Relaxed structures from a DFT study of a Si vacancy near the interface of SiO2 on 4H-SiC(1-100)

They can include metastable forms and reference structures, such as a clean host or a free molecule. Learned potentials proposed many of the starting structures, and made any amorphous part.

A periodic cell (C80H4O69Si111, charge -2), relaxed in r2SCAN:
264
Lattice="12.3112 0 0 0 10.0772 0 -0.1149 0.7693 25.09" pbc="T T T"
Si 7.584 5.169 0.214
C 7.765 7.068 0.225
C 1.521 7.196 0.223
C 4.621 7.445 0.164
H 3.042 10.045 0.203
Si 10.78 5.142 0.348
Si 1.585 5.297 0.251
C 10.757 7.032 0.364
Si 3.071 2.806 1.08
C 9.189 4.551 1.145
Si 3.102 7.754 1.112
Si 6.152 7.77 1.051
Si 0.019 2.662 1.162
Si 6.119 2.718 1.163
Si 9.204 2.709 1.244
C 0.034 4.543 1.157
C 6.243 4.523 1.222
Si 0.001 7.756 1.159
Si 9.228 7.754 1.199
C 3.045 9.644 1.227
C 12.252 9.636 1.198
C 6.203 9.679 1.173
C 9.218 9.65 1.192
C 2.92 4.613 1.288
Si 4.613 0.212 2.017
C 1.54 2.079 2.047
C 4.574 2.103 2.018
Si 1.51 0.207 2.05
Si 7.689 0.195 2.097
Si 10.747 0.19 2.098
C 7.672 2.083 2.099
C 10.77 2.085 2.086
Si 0.009 5.199 2.933
Si 6.134 5.222 2.891
Si 9.2 5.211 2.924
Si 3.078 5.256 2.95
C -0.005 7.103 2.937
C 3.075 7.143 2.928
C 6.166 7.126 2.876
C 9.226 7.111 2.96
Si 1.533 2.714 3.811
Si 4.589 2.718 3.792
Si 7.676 2.718 3.84
Si 10.766 2.708 3.839
C 4.607 4.604 3.838
C 10.758 4.595 3.827
Si 1.537 7.745 3.815
Si 7.677 7.737 3.813
Si 10.77 7.731 3.829
Si 4.622 7.755 3.779
C 1.515 9.634 3.838
C 4.614 9.644 3.817
C 1.525 4.601 3.875
C 7.681 4.604 3.856
C 7.69 9.624 3.864
C 10.756 9.622 3.865
Si -0.012 0.187 4.725
Si 3.066 0.188 4.695
Si 6.141 0.192 4.707
Si 9.223 0.185 4.737
C -0.01 2.084 4.729
C 3.062 2.083 4.712
C 6.132 2.085 4.707
C 9.226 2.082 4.739
Si 1.518 5.227 5.626
Si 4.604 5.229 5.592
Si 7.683 5.229 5.607
Si 10.757 5.225 5.6
C 1.524 7.122 5.619
C 4.611 7.127 5.589
C 7.684 7.122 5.609
C 10.762 7.117 5.618
Si -0.02 2.709 6.491
Si 3.057 2.707 6.472
Si 6.138 2.707 6.463
Si 9.226 2.708 6.501
C 3.065 4.598 6.517
C 6.136 4.595 6.49
C 9.228 4.597 6.511
C 12.28 4.598 6.523
Si -0.017 7.743 6.504
Si 3.071 7.743 6.483
Si 6.146 7.747 6.477
Si 9.222 7.745 6.493
C -0.018 9.631 6.512
C 3.06 9.633 6.491
C 6.144 9.635 6.494
C 9.228 9.633 6.518
C 4.601 2.079 7.343
C 1.51 2.08 7.375
C 7.678 2.082 7.371
C 10.765 2.089 7.417
Si 1.52 10.263 7.378
Si 4.601 10.261 7.358
Si 7.683 10.264 7.375
Si 10.764 10.267 7.402
Si 6.133 5.224 8.246
Si 3.063 5.222 8.29
Si 9.222 5.228 8.277
Si 12.27 5.225 8.294
C -0.029 7.119 8.303
C 3.069 7.118 8.284
C 6.153 7.117 8.26
C 9.222 7.122 8.283
Si 1.497 2.697 9.136
Si 4.602 2.704 9.089
Si 7.673 2.707 9.132
C 7.666 4.595 9.12
Si 4.629 7.731 9.15
C 4.604 9.615 9.136
Si 10.761 2.713 9.197
C 1.498 4.587 9.169
C 4.617 4.593 9.188
C 10.736 4.605 9.237
Si 1.522 7.742 9.161
Si 7.684 7.747 9.157
Si 10.74 7.748 9.191
C 1.511 9.629 9.169
C 7.688 9.633 9.157
C 10.765 9.637 9.19
C 3.062 2.046 9.931
C 6.117 2.068 9.977
C 9.204 2.079 10.041
Si 3.068 10.225 10.018
Si 6.136 10.261 10.003
C -0.006 2.097 10.125
Si -0.015 10.27 10.09
Si 9.223 10.272 10.053
Si 1.488 5.232 10.93
Si 7.653 5.231 10.861
C 1.524 7.124 10.947
C 4.667 7.11 10.945
C 7.686 7.13 10.949
Si 4.651 5.216 10.994
Si 10.722 5.255 11.036
C 10.718 7.148 11.008
Si 3.041 2.696 11.625
Si 6.072 2.671 11.726
Si 9.214 2.683 11.81
C 3.037 4.584 11.765
C 9.123 4.561 11.802
Si 3.114 7.692 11.789
Si -0.024 7.761 11.82
Si 6.177 7.796 11.838
C 3.078 9.565 11.811
C 6.141 9.671 11.776
C 9.222 9.689 11.845
Si -0.011 2.751 11.937
C 6.21 4.544 11.878
C -0.041 4.647 11.945
Si 9.18 7.812 11.882
C -0.016 9.623 11.891
C 4.519 2.086 12.612
C 7.607 2.109 12.648
C 1.614 2.046 12.659
C 10.74 2.08 12.732
Si 1.568 10.22 12.697
Si 4.595 10.271 12.667
Si 7.652 10.32 12.684
Si 10.761 10.282 12.792
O 8.694 4.933 13.178
O 3.28 6.92 13.247
O 12.246 7.104 13.326
Si 7.148 4.436 13.544
Si 2.984 5.329 13.469
O 6.383 7.481 13.469
O 8.976 7.552 13.515
Si 0.077 5.505 13.627
H 10.675 2.464 13.76
O 7.309 2.822 13.905
O 2.119 2.516 13.963
Si 3.762 2.766 14.144
H 4.631 9.815 14.072
O 1.556 5.242 14.215
O 1.703 9.726 14.235
O 7.612 9.706 14.2
O 3.995 4.395 14.348
Si 7.655 8.075 14.342
O 10.799 9.79 14.355
O 11.354 5.095 14.797
O 6.627 5.094 14.89
O 4.182 2.067 15.513
O 2.77 7.747 15.738
Si 1.733 8.999 15.675
O 7.642 7.781 15.929
Si 11.165 9.384 15.885
O 0.214 8.494 15.957
O 10.969 3.077 16.411
Si 11.276 4.667 16.357
Si 6.054 5.159 16.399
O 5.04 6.422 16.432
O 9.937 8.652 16.605
O 11.508 0.607 16.751
Si 3.955 7.532 16.84
O 2.24 10.096 16.768
Si 4.128 2.829 16.946
O 5.401 3.801 16.987
O 2.855 3.811 17.09
O 0.38 4.918 17.133
O 10.044 5.416 17.068
O 4.588 9.032 17.103
Si 8.483 8.332 17.246
O 7.348 5.272 17.309
Si 11.604 2.017 17.462
O 0.821 2.426 17.789
Si 3.543 10.136 17.753
Si 1.449 3.923 17.875
O 7.736 9.625 17.922
O 4.12 1.564 17.961
Si 8.744 5.511 18.035
O 3.216 7.091 18.209
O 8.654 7.126 18.349
O 10.829 2.063 18.865
O 8.835 4.334 19.156
O 3.138 9.564 19.207
O 1.739 4.376 19.382
Si 7.945 10.18 19.479
Si 3.277 7.976 19.579
O 9.513 9.748 19.611
O 7.784 1.765 19.739
O 4.755 7.736 20.155
Si 8.448 3.221 20.323
O 1.994 7.568 20.427
O 11.615 8.114 20.363
O 6.937 9.281 20.41
Si 11.135 2.109 20.468
Si 10.598 9.335 20.743
O 0.01 3.097 20.83
Si 1.091 4.297 20.885
O 11.467 10.688 20.988
O 9.77 2.697 21.095
O 0.301 5.717 21.089
Si 0.547 7.315 21.098
Si 6.045 8.05 21.082
O 6.879 6.669 21.25
O 7.698 4.171 21.427
O 9.604 8.972 21.95
O 2.18 3.898 21.971
Si 7.721 5.633 22.19
O 9.181 6.416 22.322
O 5.485 8.444 22.514
O 0.606 7.933 22.57
Si 9.328 7.866 23.072
O 2.939 9.034 23.067
O 4.201 5.252 23.162
Si 2.868 4.502 23.366
Si 1.435 8.809 23.635
Si 4.472 9.016 23.623
O 7.333 5.439 23.748
O 0.765 10.314 23.679
O 4.984 10.597 23.694
O 7.67 0.905 23.867
O 10.506 0.869 23.895
O 1.565 5.446 23.859
O 7.967 8.228 23.915
H 10.698 5.493 24.026
O 10.618 8.11 24.03
Si 11.997 1.044 24.572
Si 6.186 1.153 24.56
Si 9.086 1.209 24.615
O 2.888 3.28 24.559
O -0.092 2.66 24.776
O 6.029 2.756 24.779
O 9.109 2.829 24.836

A periodic cell (C80H4O69Si111, charge -1, net moment 1 μB), relaxed in r2SCAN:
264
Lattice="12.3112 0 0 0 10.0772 0 -0.1149 0.7693 25.09" pbc="T T T"
C 1.594 7.294 0.079
C 4.653 7.546 0.118
H 3.007 0.008 0.193
Si 7.656 5.165 0.218
C 7.826 7.07 0.199
Si 10.984 5.091 0.409
C 10.838 6.985 0.366
Si 6.216 7.796 1.03
Si 2.873 2.816 1.104
Si 6.11 2.792 1.135
C 9.303 4.542 1.148
C 6.234 4.582 1.145
Si 0.055 7.716 1.141
Si 3.112 7.821 1.091
C 6.2 9.713 1.143
Si 9.218 2.704 1.248
Si 9.281 7.727 1.192
C 9.231 9.629 1.183
C 12.27 9.597 1.189
C 3.052 9.675 1.212
Si 0.004 2.592 1.261
C 2.091 4.589 1.296
C 0.286 4.429 1.385
Si 4.605 0.267 1.995
C 4.504 2.187 1.955
Si 1.507 0.152 2.081
Si 7.698 0.207 2.086
Si 10.75 0.155 2.104
C 1.517 1.991 2.105
C 10.75 2.048 2.118
C 7.66 2.087 2.077
Si 6.116 5.227 2.82
C 6.168 7.14 2.84
Si 9.203 5.2 2.927
Si 2.894 5.253 2.917
C 0.011 7.077 2.933
C 3.055 7.138 2.871
C 9.234 7.102 2.952
Si 0.004 5.173 3.057
C 4.526 4.621 3.732
Si 4.617 7.757 3.743
Si 4.553 2.738 3.762
Si 7.659 2.724 3.822
C 7.654 4.609 3.83
Si 1.53 7.731 3.827
Si 7.678 7.737 3.798
Si 10.772 7.718 3.83
C 7.683 9.626 3.846
C 4.601 9.658 3.782
Si 1.513 2.689 3.864
Si 10.744 2.692 3.866
C 10.731 4.58 3.865
C 1.51 9.607 3.854
C 10.754 9.605 3.867
C 1.499 4.581 3.983
Si 3.064 0.184 4.699
Si 6.13 0.198 4.688
Si 9.211 0.18 4.734
Si 12.288 0.171 4.74
C 3.055 2.077 4.718
C 6.103 2.095 4.672
C 9.2 2.077 4.739
C 12.281 2.066 4.749
Si 4.567 5.234 5.538
Si 7.667 5.227 5.585
Si 10.737 5.219 5.629
C 1.521 7.113 5.626
C 4.598 7.133 5.552
C 7.677 7.122 5.59
C 10.76 7.11 5.617
Si 1.508 5.22 5.694
Si 6.119 2.711 6.442
C 6.106 4.599 6.447
Si 3.052 2.707 6.481
Si 9.207 2.707 6.502
Si 12.275 2.704 6.511
C 3.068 4.596 6.528
C 9.203 4.596 6.512
Si -0.023 7.739 6.512
Si 3.069 7.744 6.48
Si 6.137 7.748 6.456
Si 9.214 7.743 6.487
C -0.026 9.625 6.518
C 3.056 9.632 6.487
C 6.134 9.637 6.473
C 9.218 9.631 6.511
C 12.26 4.592 6.552
C 4.596 2.079 7.339
C 1.503 2.079 7.376
C 7.656 2.083 7.357
C 10.747 2.086 7.419
Si 1.515 10.262 7.381
Si 4.597 10.262 7.354
Si 7.671 10.265 7.366
Si 10.752 10.265 7.404
Si 6.116 5.226 8.221
C 6.144 7.12 8.239
Si 3.066 5.224 8.297
Si 9.208 5.229 8.277
Si 12.258 5.224 8.312
C -0.034 7.118 8.305
C 3.068 7.119 8.278
C 9.215 7.123 8.275
Si 1.492 2.7 9.138
Si 4.599 2.706 9.086
Si 7.66 2.709 9.122
C 7.648 4.597 9.104
Si 4.627 7.734 9.144
Si 7.676 7.749 9.148
C 4.601 9.618 9.129
C 7.68 9.635 9.147
Si 10.749 2.714 9.199
C 1.496 4.59 9.169
C 4.616 4.595 9.185
C 10.723 4.606 9.239
Si 1.52 7.744 9.16
Si 10.733 7.75 9.191
C 1.507 9.63 9.166
C 10.758 9.638 9.188
C 3.058 2.049 9.926
C 6.112 2.071 9.972
C 9.192 2.08 10.032
Si 3.065 10.228 10.015
Si 6.132 10.265 9.999
Si 9.215 10.274 10.049
C -0.013 2.1 10.122
Si -0.02 10.273 10.089
Si 7.646 5.236 10.85
Si 1.489 5.237 10.928
C 1.524 7.128 10.943
C 4.668 7.115 10.938
C 7.682 7.135 10.941
Si 4.653 5.221 10.991
Si 10.718 5.26 11.033
C 10.715 7.153 11.006
Si 3.04 2.702 11.618
Si 6.071 2.677 11.72
Si 9.209 2.687 11.8
C 3.038 4.59 11.759
C 9.122 4.565 11.787
Si 3.114 7.698 11.784
Si -0.025 7.768 11.816
Si 6.176 7.802 11.836
C 3.076 9.57 11.806
C 6.14 9.676 11.771
C 9.22 9.694 11.843
Si -0.013 2.757 11.935
C 6.21 4.55 11.873
C -0.041 4.653 11.938
Si 9.177 7.817 11.879
C -0.016 9.63 11.889
C 4.519 2.091 12.6
C 7.605 2.116 12.642
C 1.614 2.055 12.656
C 10.735 2.088 12.724
Si 1.569 10.229 12.693
Si 4.595 10.277 12.66
Si 7.65 10.328 12.679
Si 10.761 10.292 12.788
O 8.699 4.94 13.161
O 3.283 6.927 13.243
O -0.059 7.113 13.323
Si 7.158 4.444 13.532
Si 2.989 5.335 13.463
O 6.383 7.492 13.468
O 8.975 7.56 13.514
Si 0.083 5.512 13.614
H 10.663 2.474 13.75
O 7.31 2.831 13.899
O 2.125 2.525 13.959
Si 3.77 2.776 14.128
H 4.63 9.823 14.067
O 1.56 5.247 14.209
O 1.715 9.745 14.234
O 7.611 9.718 14.197
O 4.008 4.404 14.336
Si 7.656 8.088 14.34
O 10.814 9.818 14.36
O 11.354 5.098 14.776
O 6.674 5.116 14.886
O 4.207 2.079 15.495
O 2.787 7.766 15.734
Si 1.752 9.021 15.672
O 7.652 7.81 15.935
Si 11.181 9.411 15.886
O 0.233 8.527 15.968
Si 11.285 4.694 16.338
O 10.976 3.105 16.424
Si 6.092 5.184 16.386
O 5.074 6.446 16.398
O 9.958 8.669 16.602
O 11.502 0.629 16.777
Si 4 7.563 16.803
O 2.268 10.111 16.771
Si 4.17 2.86 16.913
O 5.446 3.821 16.968
O 2.908 3.864 17.046
O 10.066 5.461 17.05
O 0.401 4.951 17.097
O 4.63 9.067 17.058
Si 8.506 8.361 17.24
O 7.367 5.307 17.324
Si 11.65 2.05 17.451
O 0.884 2.452 17.709
Si 3.592 10.171 17.721
Si 1.489 3.954 17.796
O 4.149 1.604 17.942
O 7.785 9.662 17.938
Si 8.774 5.552 18.024
O 3.301 7.121 18.197
O 8.679 7.163 18.355
O 10.956 2.148 18.896
O 8.894 4.378 19.151
O 3.236 9.6 19.195
O 1.774 4.398 19.318
Si 8.016 10.23 19.479
Si 3.384 8.016 19.55
O 9.587 9.822 19.619
O 7.86 1.811 19.746
O 4.857 7.758 20.145
Si 8.525 3.265 20.313
O 11.725 8.217 20.273
O 2.114 7.597 20.422
O 7.027 9.332 20.438
Si 11.228 2.178 20.498
Si 10.684 9.397 20.727
Si 1.133 4.398 20.801
O 0.121 3.151 20.919
O 11.539 0.675 21.017
O 0.352 5.81 21.008
Si 0.63 7.409 21.02
O 9.857 2.777 21.097
Si 6.141 8.092 21.075
O 6.965 6.708 21.277
O 7.753 4.199 21.419
O 2.333 4.138 21.883
O 9.735 8.946 21.938
Si 7.827 5.653 22.188
O 9.292 6.398 22.33
O 0.68 8.034 22.496
O 5.529 8.459 22.506
O 2.99 9.169 22.978
Si 9.436 7.855 23.069
Si 2.41 4.533 23.444
Si 1.48 8.97 23.538
Si 4.512 9.124 23.55
O 0.798 10.449 23.623
O 5.022 10.681 23.641
O 7.38 5.457 23.73
O 7.688 0.929 23.858
O 10.523 0.856 23.893
O 0.989 5.27 23.863
O 3.242 5.911 23.869
O 8.067 8.237 23.893
O 10.724 8.052 24.034
H 10.892 5.395 24.109
Si 6.216 1.211 24.548
O 2.806 3.353 24.526
Si 11.998 1.057 24.585
Si 9.105 1.204 24.618
O 6.02 2.811 24.748
O -0.097 2.663 24.836
O 9.139 2.821 24.84
Si 1.895 6.3 24.832

A periodic cell (C80H4O69Si111, charge -1, net moment 1 μB), relaxed in r2SCAN:
264
Lattice="12.3112 0 0 0 10.0772 0 -0.1149 0.7693 25.09" pbc="T T T"
H 3.074 0.042 0.207
Si 7.599 5.152 0.184
C 7.777 7.058 0.201
C 1.498 7.219 0.235
Si 10.766 5.151 0.351
Si 1.519 5.333 0.358
C 10.757 7.042 0.38
Si 6.106 2.63 1.124
Si 0.014 2.668 1.134
Si 3.118 2.922 1.057
C 9.17 4.537 1.114
Si 6.211 7.786 1.066
Si 3.08 7.874 1.071
Si 9.191 2.691 1.214
C 6.23 4.465 1.162
C -0.006 4.553 1.175
Si 9.229 7.748 1.205
Si 12.298 7.779 1.184
C 9.211 9.638 1.203
C 3.042 9.713 1.227
C 12.252 9.654 1.189
C 2.97 4.713 1.251
C 6.224 9.638 1.335
Si 1.509 0.25 2.04
C 1.569 2.13 1.981
C 4.563 2.116 2.012
Si 4.602 0.226 2.072
Si 10.744 0.194 2.09
C 7.669 2.064 2.084
C 10.763 2.087 2.053
Si 7.717 0.19 2.155
C 6.149 7.091 2.844
Si -0.01 5.209 2.948
Si 6.116 5.186 2.866
Si 9.187 5.204 2.911
Si 3.071 5.291 2.928
C -0.011 7.115 2.942
C 3.084 7.188 2.88
C 9.217 7.104 2.954
Si 1.541 2.741 3.781
Si 4.581 2.731 3.791
Si 7.668 2.713 3.829
Si 10.758 2.712 3.82
C 4.593 4.614 3.821
C 7.665 4.596 3.829
C 10.74 4.598 3.818
Si 7.67 7.728 3.811
Si 10.761 7.739 3.832
Si 1.536 7.772 3.801
Si 4.617 7.764 3.773
C 1.51 9.661 3.822
C 4.605 9.653 3.842
C 1.525 4.627 3.861
C 7.698 9.617 3.898
C 10.753 9.63 3.857
Si -0.015 0.201 4.718
Si 3.055 0.201 4.706
Si 6.14 0.196 4.723
C -0.008 2.099 4.696
C 3.054 2.096 4.699
C 6.125 2.09 4.697
C 9.22 2.083 4.722
Si 9.228 0.185 4.752
Si 1.514 5.241 5.616
Si 4.598 5.236 5.582
Si 7.672 5.227 5.593
Si 10.746 5.231 5.595
C 1.526 7.139 5.6
C 4.607 7.133 5.574
C 7.675 7.119 5.598
C 10.756 7.124 5.612
Si -0.022 2.72 6.473
Si 3.05 2.719 6.465
Si 6.133 2.713 6.458
Si 9.222 2.713 6.491
C 3.06 4.609 6.504
C 6.129 4.599 6.477
C 9.217 4.602 6.496
C 12.275 4.609 6.507
Si 9.216 7.749 6.491
Si -0.019 7.754 6.494
Si 3.068 7.754 6.478
Si 6.14 7.751 6.473
C -0.022 9.643 6.502
C 3.052 9.643 6.491
C 6.141 9.639 6.498
C 9.229 9.637 6.524
C 4.595 2.087 7.332
C 1.504 2.09 7.361
C 7.674 2.087 7.36
C 10.763 2.097 7.4
Si 1.514 10.273 7.378
Si 4.596 10.269 7.359
Si 7.682 10.27 7.378
Si 10.764 10.275 7.402
Si 6.128 5.23 8.238
Si 3.06 5.231 8.283
Si 9.216 5.234 8.268
Si 12.266 5.234 8.284
C -0.031 7.128 8.29
C 3.067 7.127 8.274
C 6.149 7.123 8.251
C 9.217 7.127 8.275
Si 1.492 2.706 9.127
Si 4.598 2.712 9.081
Si 7.67 2.714 9.124
C 7.662 4.601 9.108
Si 4.626 7.739 9.144
C 4.601 9.623 9.132
Si 10.759 2.721 9.187
C 1.494 4.596 9.157
C 4.613 4.601 9.177
C 10.733 4.613 9.223
Si 1.519 7.751 9.154
Si 7.681 7.754 9.154
Si 10.737 7.756 9.185
C 1.506 9.638 9.164
C 7.687 9.639 9.156
C 10.764 9.645 9.186
C 3.057 2.054 9.92
C 6.115 2.076 9.967
C 9.203 2.087 10.03
Si 3.064 10.233 10.013
Si 6.134 10.269 10
C -0.009 2.105 10.115
Si -0.018 10.278 10.09
Si 9.222 10.28 10.053
Si 1.486 5.241 10.921
Si 7.651 5.24 10.852
C 1.521 7.132 10.938
C 4.667 7.119 10.935
C 7.684 7.138 10.944
Si 4.65 5.225 10.985
Si 10.721 5.264 11.025
C 10.716 7.157 11.001
Si 3.039 2.705 11.614
Si 6.071 2.68 11.718
Si 9.213 2.692 11.801
C 3.036 4.592 11.753
C 9.123 4.568 11.788
Si 3.113 7.701 11.78
Si -0.027 7.769 11.815
Si 6.176 7.805 11.834
C 3.075 9.573 11.804
C 6.14 9.679 11.772
C 9.223 9.698 11.847
Si -0.013 2.76 11.929
C 6.209 4.554 11.867
C -0.042 4.655 11.935
Si 9.179 7.821 11.88
C -0.018 9.632 11.891
C 4.517 2.094 12.598
C 7.606 2.119 12.64
C 1.613 2.055 12.651
C 10.738 2.092 12.724
Si 1.567 10.229 12.691
Si 4.593 10.28 12.659
Si 7.651 10.33 12.682
Si 10.762 10.296 12.797
O 8.696 4.946 13.164
O 3.283 6.925 13.235
O 12.243 7.11 13.321
Si 7.152 4.45 13.531
Si 2.988 5.335 13.457
O 6.382 7.492 13.466
O 8.975 7.564 13.515
Si 0.08 5.51 13.618
H 10.671 2.483 13.749
O 7.309 2.837 13.896
O 2.12 2.525 13.955
Si 3.764 2.774 14.13
H 4.628 9.825 14.066
O 1.56 5.249 14.205
O 1.706 9.738 14.229
O 7.609 9.718 14.198
O 4.001 4.402 14.336
Si 7.654 8.087 14.34
O 10.811 9.83 14.372
O 11.368 5.091 14.797
O 6.638 5.117 14.876
O 4.191 2.067 15.495
O 2.783 7.747 15.705
Si 1.742 8.998 15.66
O 7.639 7.798 15.932
Si 11.172 9.403 15.897
O 0.22 8.51 15.958
O 11.007 3.083 16.44
Si 11.312 4.674 16.359
Si 6.087 5.153 16.392
O 5.046 6.397 16.462
O 9.939 8.666 16.605
O 11.503 0.604 16.811
Si 3.953 7.517 16.817
O 2.258 10.083 16.763
Si 4.18 2.827 16.926
O 5.474 3.769 16.967
O 2.945 3.859 17.087
O 0.43 4.927 17.118
O 10.095 5.432 17.084
O 4.6 9.01 17.099
Si 8.49 8.337 17.244
O 7.391 5.273 17.291
Si 11.691 2.031 17.464
O 0.933 2.421 17.684
Si 3.565 10.132 17.735
Si 1.516 3.93 17.823
O 4.147 1.558 17.943
Si 8.778 5.519 18.028
O 7.745 9.62 17.956
O 3.16 7.095 18.171
O 8.67 7.132 18.351
O 11.041 2.159 18.928
O 8.872 4.341 19.156
O 3.165 9.566 19.202
O 1.777 4.342 19.355
Si 3.285 7.972 19.535
Si 7.977 10.181 19.501
O 9.556 9.801 19.614
O 7.853 1.765 19.791
O 4.799 7.684 20.033
O 11.658 8.172 20.243
Si 8.544 3.222 20.326
O 6.966 9.267 20.449
Si 11.288 2.161 20.535
O 2.033 7.567 20.451
Si 10.652 9.372 20.72
Si 1.175 4.379 20.86
O 0.209 3.082 21.019
O 0.286 5.74 20.991
Si 0.532 7.344 21.024
Si 6.078 7.974 20.992
O 11.53 10.71 21.026
O 9.899 2.768 21.093
O 6.954 6.609 21.147
O 7.776 4.141 21.449
O 2.419 4.321 21.908
O 9.674 8.951 21.925
Si 7.795 5.625 22.152
O 9.233 6.411 22.331
O 5.4 8.174 22.432
O 0.437 7.914 22.52
O 2.844 8.573 22.989
Si 9.365 7.875 23.065
O 3.892 6.101 23.313
Si 2.792 4.859 23.409
Si 4.189 7.73 23.405
Si 1.34 8.71 23.6
O 7.284 5.469 23.692
O 0.78 10.268 23.661
O 7.577 0.78 23.935
O 10.475 0.863 23.905
O 1.401 5.528 23.912
O 7.975 8.198 23.881
H 10.709 5.515 24.026
O 10.621 8.144 24.055
O 4.848 9.967 24.258
O 3.131 3.616 24.449
Si 11.991 1.024 24.549
Si 9.028 1.165 24.619
Si 6.104 0.908 24.703
O -0.069 2.647 24.742
O 5.877 2.541 24.774
O 9.025 2.793 24.806
C 4.591 8.581 25.019
